Simulation summary

With HSE06 ΔSCF on r2SCAN+rVV10 geometries, we obtain for a surface O atom (bonded to 2 Hf, and to P of the adsorbate; 0.1 Å above the adsorbate-free surface's top heavy atom) beside reacted PCl3 (split into Cl2P (on Hf and O) and Cl (on Hf)) on pristine monoclinic HfO2(-111) (adsorbate coverage of 0.76 per nm²) (remark: its lab check passed, but had no case like this; other products may be lower) a core-level O 1s binding energy (from the vacuum level of the adsorbate-free surface, calibrated to one measured line) of 537.55 eV and a core-level O 1s binding-energy shift (relative to the substrate's own line) of 2.06 eV.
With harmonic transition-state theory on RPBE//rev-vdW-DF2, we obtain for the conversion of adsorbed HCOOH to adsorbed HCOO plus adsorbed hydrogen on Ru(10-15) covered beforehand by 0.6 p-cymene per nm² (1.69 nm² cell, cymene: p-cymene) (remark: the search may have missed a lower arrangement of the layer; any barrier to entering the layer is left out) a log10 of the reaction probability per collision from the gas (300 °C, if the layer doesn't block it) of -4.8.
With r2SCAN meta-GGA, we obtain for Ga-site-doped GaSb (F-43m) with 5.5×10²⁰ Be atoms per cm³ (3.12% of that sublattice) (ordered neutral dopants, r2SCAN+rVV10 lattice parameters of the pristine host, spin-orbit coupling neglected) (remark: the same calculation in HSE06 missed its lab check) a rise of the absorption edge of 0.523 eV, an optical effective mass of the holes of 0.324 m_e and a unscreened plasma energy of 1.53 eV.
Calculations on the aqueous cleavage of the Al-As bond of Al(OH)2(H2O)-AsH2 (a cluster model of AlAs) by HF (3 further explicit waters, etchant at 1 mol/L, a path on which the metal first binds the new group) with ωB97M-V/C-PCM//B3LYP-D4 (remark: this method missed its lab check; the change with temperature is unreliable; the metal has fewer neighbors than in many solids, so may react far more easily than its film; the metal may hold too few waters; ωB97M-V's barriers on metals are below measured ones) yield a log10 of the Eyring rate per bond in s⁻¹ (80 °C, 1 mol/L of etchant) of 4.2.
Calculations on the reaction of MoH3Cl with H2 to form MoH4 and HCl in the gas phase with ωB97M-V//ωB97X-D3(BJ) (remark: this method missed its lab check on transition metals' reaction enthalpies) yield a reaction enthalpy at 298 K of 144.7 kJ/mol, a Gibbs energy of reaction at 100 °C and 1 bar of 142.0 kJ/mol, a Gibbs energy of reaction at 200 °C and 1 bar of 141.6 kJ/mol, a Gibbs energy of reaction at 300 °C and 1 bar of 141.4 kJ/mol and a Gibbs energy of reaction at 400 °C and 1 bar of 141.3 kJ/mol.
With RPBE//rev-vdW-DF2, we obtain for Al(C2H5)3 adsorbed on Al-terminated Al3Ta(110) precovered with 5.7 Br per nm² (1.4 nm² cell) (remark: the same calculation in rev-vdW-DF2 missed its lab check on clean surfaces; an adsorbed state may be short-lived; it may split as it lands; it binds differently on the clean surface) a change in adsorption energy from the clean surface (positive if weaker) of 0.34 eV.
Calculations on an O atom (bonded to 3 In and 1 Ga; 2.77 Å from the defect) at interstitial H (charge -1; as H on metal; nearest metals In at 1.7 Å, In at 2.7 Å, In at 2.9 Å, In at 3.3 Å and In at 3.4 Å) in amorphous In-Ga oxide (In:Ga = 2:1) with r2SCAN meta-GGA (remark: such values missed their lab check; a learned potential made the glass; usually not the lowest form at this charge; includes a lasting rearrangement of the glass) yield a quadrupole coupling C_Q of ¹⁷O of 2.45 MHz and a field-gradient asymmetry η of 0.14.
With harmonic transition-state theory on optB88-vdW//rev-vdW-DF2, we obtain for the reaction Ir(EtCp)(chd)* → Ir(EtCp)* + chd* on Ir(111) precovered with 5.6 CO per nm² (1.61 nm² cell, chd: 1,3-cyclohexadiene) (remark: the same calculation in rev-vdW-DF2 missed its lab check on clean surfaces' barriers; the barrier may be too high, as the path starts above the reactants' lowest state; DFT didn't follow the whole path; may be too fast, as any rise to the separated fragments isn't counted) a log10 of the forward rate constant in s⁻¹ (200 °C) of -1.6, a log10 of the forward rate constant in s⁻¹ (300 °C) of 0.9 and a log10 of the forward rate constant in s⁻¹ (400 °C) of 2.7.
Calculations on an O atom (bonded to 3 Ga and 1 Zn; to 2 Ga and 1 Zn without the defect; 3.60 Å from the defect) at interstitial H (charge -1; as a hydroxyl; nearest metals Ga at 2.2 Å, Zn at 2.5 Å, Ga at 2.5 Å, Ga at 2.7 Å and Ga at 3.1 Å) in Ga-Zn-O in the amorphous phase (Ga:Zn at. ratio 5:1) with LAK on r2SCAN geometries (remark: such values missed their lab check; a learned potential made the glass; metals trap two of the electrons; includes a lasting rearrangement of the glass; the sign means little, as η is near 1) yield a quadrupole coupling C_Q of ¹⁷O of 1.76 MHz.
With r2SCAN meta-GGA, we obtain for an O atom (neighbours Ga at 1.96 Å (which has 5 O), Ga at 1.98 Å (5 O), In at 2.23 Å (5 O), In at 2.29 Å (5 O); 3.21 Å from the defect) at interstitial H (charge -1; as H on metal; nearest metals Ga at 1.8 Å, In at 2.1 Å, In at 2.4 Å, In at 3.3 Å and Ga at 3.5 Å) in In-Ga-O in the amorphous phase (In:Ga at. ratio 1:2) (remark: such values missed their lab check; a learned potential made the glass; usually not the lowest form at this charge; includes a lasting rearrangement of the glass) a quadrupole coupling C_Q of ¹⁷O of -2.04 MHz and a field-gradient asymmetry η of 0.28.
Calculations on gaseous NClBr (name: bromochloronitrogen) with G0W0@ωB97X-D3(BJ)//ωB97X-D3(BJ) (remark: not checked against measurements) yield a binding energy of occupied level 13 (counted from the highest, with levels of like energy grouped) of 21.4 eV, a binding energy of occupied level 14 (counted from the highest, with levels of like energy grouped) of 22.2 eV, a binding energy of occupied level 15 (counted from the highest, with levels of like energy grouped) of 25.8 eV, a binding energy of occupied level 16 (counted from the highest, with levels of like energy grouped) of 29.4 eV and a binding energy of occupied level 17 (counted from the highest, with levels of like energy grouped) of 30.2 eV.
With DD-PBE0 on HSE06 geometries, we obtain for the complex formed by C incorporated on the O sublattice and C incorporated on the Al sublattice in α-Al2O3 (charge 0, spin 1/2, about C1 symmetry, nucleus: O with 4 Al at 1.83 to 2.00 Å, 2.6 Å from the atom with the most spin) an isotropic ¹⁷O hyperfine coupling a of -31.9 MHz, an axial ¹⁷O hyperfine coupling b (A∥ = a + 2b) of -8.82 MHz, a quadrupole coupling eQVzz/h of ¹⁷O of 2.34 MHz and a net spin on the atom (in its Voronoi cell) of 0.053 electrons.
With r2SCAN meta-GGA, we obtain for an Sn atom dissolved interstitially in amorphous Ru50Zr50 (seeded in the largest open-volume sites and relaxed, site-averaged) (remark: not checked against measurements; a learned potential made the glass; other atoms move most in some hops) a solution energy at the easiest hop's saddle (against bulk Sn) of 0.96 eV.
With r2SCAN on r2SCAN+rVV10 geometries, we obtain for a Cl atom (in Cl4Si2; bonded to Si, and to La of the surface; one of 2 alike) of reacted Si2Cl6 (split into Cl4Si2 (on La and O) and 2 × Cl (on La)) on pristine (0001) facet of hexagonal-phase La2O3 (adsorbate coverage of 0.83 per nm²) (remark: other products may be lower; a little less sure, as it converged slowly) a Bader charge of Cl (with the core hole, counting its charge) of -0.01 e and an adsorbate's gain of Bader electrons with the core hole (which overstates the charge transfer) of 0.17.
Calculations on the gas-phase protolysis HfH2(CH3O)2 + H2 → HfH3(CH3O) + CH3OH with transition-state theory with Eckart tunneling on ωB97M-V//ωB97X-D3(BJ) (remark: this method missed its lab check on rates; in ωB97M-V at 300 °C it's limited by the products' separation, so only an upper bound) yield a log10 of the rate constant in cm³ molecule⁻¹ s⁻¹ (100 °C, high-pressure limit) of -35.5, a log10 of the rate constant in cm³ molecule⁻¹ s⁻¹ (200 °C, high-pressure limit) of -29.6, a log10 of the rate constant in cm³ molecule⁻¹ s⁻¹ (300 °C, high-pressure limit) of -26.0 and a log10 of the rate constant in cm³ molecule⁻¹ s⁻¹ (400 °C, high-pressure limit) of -23.8.
With RPBE + harmonic transition-state theory on rescaled r2SCAN geometries and vibrations, we obtain for O_i diffusion in Ta5N6 (tantalum nitride) (P63/mcm) (direction of maximum diffusivity [001], in O2 at 1 bar, extrapolated from infinite dilution, compound phases not considered) (remark: not checked against measurements; the real crystal is probably full of vacancies, unlike this ideal one; a lower path may have been missed) a log10 of the permeability in atoms/(m s) (100 °C) of -21.0, a log10 of the permeability in atoms/(m s) (400 °C) of -3.7 and a log10 of the permeability in atoms/(m s) (800 °C) of 4.4.